Re at the [1$\bar{1}$00](11$\bar{2}$1) STGB in hcp Ru (tilt axis [1$\bar{1}$00], boundary plane (11$\bar{2}$1)), solute swapped for a Ru atom 1.9 Å from the plane of the boundary, one per 0.84 nm² of boundary area by r²SCAN (remark: this method missed its lab check) => segregation energy from a substitutional site in bulk Ru (negative if bound) -0.03 eV